formula; symmetry; system; theory; remark; surface energy [J/m2]
orthorhombic Ca2TmTaO6; Imm2; (100) face; r2SCAN meta-GGA; perhaps lowered by a distortion; 0.98